Simulation summary

When a scandium-for-copper substitution in stannite copper zinc germanium sulfide (space group I4̄2m) (site fraction 1/8) is calculated with r2SCAN meta-GGA, the a-axis lattice constant is 5.347 Å, the c lattice constant is 10.81 Å, the average distance from the dopant site to its 4 nearest neighbors is 2.454 Å and the lattice volume change on a per-atom basis is 4.367 %.
We ran r2SCAN meta-GGA on TiMo2Al (space group F-43m) and found that its a-axis lattice constant is 6.284 Å.
When a lanthanum-for-barium substitution in tetragonal Ga₇MgBa₂ (space group P4̄m2) (La doping level: 10%) is calculated with r2SCAN meta-GGA, the a-axis lattice constant is 4.525 Å, the c lattice constant is 11.11 Å, the average distance from the dopant site to its 16 nearest neighbors is 3.479 Å and the lattice volume change on a per-atom basis is -0.944 %.
We ran r2SCAN meta-GGA on HfTa5Mo6 (space group Immm) and found that its a-axis lattice constant is 4.566 Å, its unit-cell edge length b is 6.461 Å and its c lattice constant is 13.71 Å.
We ran r2SCAN meta-GGA on W substituting for Pd in PdSe2 (space group Pa-3) (1 in 8) and found that its a-axis lattice constant is 6.215 Å, its average distance from the dopant site to its 6 nearest neighbors is 2.509 Å and its lattice volume change on a per-atom basis is -1.050 %.
When Sc4AgZn2In (space group R-3m) is calculated with r2SCAN meta-GGA, the a-axis lattice constant is 4.830 Å and the c lattice constant is 23.65 Å.
We ran r2SCAN meta-GGA on a boron-for-beryllium substitution in tetragonal CdBeGeO₄ (space group I4̄) (site fraction 1/5) and found that its a-axis lattice constant is 4.852 Å, its c lattice constant is 7.224 Å, its average distance from the dopant site to its 4 nearest neighbors is 1.483 Å and its lattice volume change on a per-atom basis is 0.529 %.
When triclinic HgTeCl (space group P1̄) is calculated with r²SCAN+D3(BJ), the a-axis lattice constant is 4.601 Å, the unit-cell edge length b is 6.218 Å, the c lattice constant is 7.101 Å, the ρ is 6.429 g cm⁻³, the mean nearest-neighbour distance is 2.616 Å and the mean spacing of neighbouring layers is 5.749 Å.
We ran r2SCAN meta-GGA on rhombohedral tristrontium tungstate (space group R3̄) and found that its a-axis lattice constant is 9.851 Å and its c lattice constant is 11.51 Å.
When trigonal zirconium monochloride (space group P3̄m1) is calculated with r²SCAN+D3(BJ), the a-axis lattice constant is 3.332 Å, the c lattice constant is 9.172 Å, the ρ is 4.771 g cm⁻³, the mean nearest-neighbour distance is 2.630 Å and the mean spacing of neighbouring layers is 9.172 Å.
We ran r2SCAN meta-GGA on an iridium-for-cobalt substitution (site 1 of 5) in trigonal Cu₄NiCo₅ (space group P3m1) (Ir doping level: 20%) and found that its a-axis lattice constant is 2.544 Å and its average distance from the dopant site to its 12 nearest neighbors is 2.614 Å.
We ran r2SCAN meta-GGA on monoclinic Al₂Ga₄P₃As₃ (space group Pm) and found that its a-axis lattice constant is 6.816 Å, its unit-cell edge length b is 3.936 Å and its c lattice constant is 9.631 Å.
When tetragonal Al₃Pt₄MgCa₂ (space group P4̄m2) is calculated with r2SCAN meta-GGA, the a-axis lattice constant is 4.174 Å and the c lattice constant is 10.82 Å.
When Nb5Mn (space group P4/mmm) is calculated with r2SCAN meta-GGA, the a-axis lattice constant is 3.197 Å and the c lattice constant is 9.827 Å.
When a tin-for-germanium substitution in hexagonal Zr₅Ge₃ (space group P6₃/mcm) (site fraction 1/12) is calculated with r2SCAN meta-GGA, the a-axis lattice constant is 8.113 Å, the c lattice constant is 5.637 Å, the average distance from the dopant site to its 11 nearest neighbors is 3.021 Å and the lattice volume change on a per-atom basis is 1.273 %.
When a bromine-for-sulfur substitution (next to 1 Cr, 2 Ga and 1 Mg) in orthorhombic GaCrMgS₄ (space group Imma) (site fraction 1/16) is calculated with r2SCAN meta-GGA, the a-axis lattice constant is 7.322 Å, the unit-cell edge length b is 7.286 Å, the c lattice constant is 10.26 Å, the average distance from the dopant site to its 4 nearest neighbors is 2.738 Å and the lattice volume change on a per-atom basis is 1.986 %.